Computed values

Cl7NbTa2 (I4/m); r2SCAN+rVV10; formation energy from the elements -1.50 eV/atom
C2NbTa (P4/mmm); r2SCAN; formation energy from the elements -0.66 eV/atom
S3SbSr (Cc); r2SCAN+rVV10; formation energy from the elements -1.11 eV/atom
Ca2O7Si2Zn (P-421m); r2SCAN; formation energy from the elements -3.00 eV/atom
Li3NaO4Si (P1); LDA; formation energy from the elements -2.56 eV/atom
BaAs4O6Te (P6/mmm); optB86b-vdW; formation energy from the elements -1.50 eV/atom
cobalt monoboride (P63/mmc); r2SCAN; formation energy from the elements -0.17 eV/atom
BiGaO3 (R-3); r2SCAN+rVV10; formation energy from the elements -1.68 eV/atom
Ca4Bi2Te (Cc); r2SCAN+rVV10; formation energy from the elements -1.32 eV/atom
cesium nitrite (Cmcm); r2SCAN; formation energy from the elements -0.98 eV/atom [experiment: CsNO2 (Pm-3m): formation enthalpy -85 kcal/mol, or -0.921 eV/atom (298 K)]
cadmium chloride (I-42d); r2SCAN+rVV10; formation energy from the elements -1.31 eV/atom [experiment: CdCl2 (trigonal, R-3m): formation enthalpy -392 kJ/mol]
Na8O10P2 (C2/m); r2SCAN; formation energy from the elements -2.09 eV/atom
LiMo2Na3O8 (R-3m); r2SCAN; formation energy from the elements -2.24 eV/atom
H2Li4O3 (C2/m); r2SCAN; formation energy from the elements -1.72 eV/atom
NbO6Re (P21); r2SCAN+rVV10; formation energy from the elements -2.21 eV/atom
Dion–Jacobson LaNb2O7Rb (Imma); r2SCAN; formation energy from the elements -3.10 eV/atom
Tl2MgBr4 (I4/mmm); r2SCAN; formation energy from the elements -1.27 eV/atom
Ti2N2S (P-3m1); r2SCAN; formation energy from the elements -1.59 eV/atom
AuCu4O10Sc5 (R-3m); HSE06; formation energy from the elements -2.49 eV/atom
Hg2P2Se6 (C2/c); HSE06+D3; formation energy from the elements -0.20 eV/atom
H6OsZn2 (R-3); r2SCAN; formation energy from the elements -0.03 eV/atom
MgPdAg4Zn4 (R-3m); r2SCAN; formation energy from the elements -0.17 eV/atom
Ta4AsSe (P4mm); r2SCAN; formation energy from the elements -0.48 eV/atom
lead selenite (P21/m); r2SCAN; formation energy from the elements -1.12 eV/atom [experiment: formation enthalpy -127.3 kcal/mol (298 K)]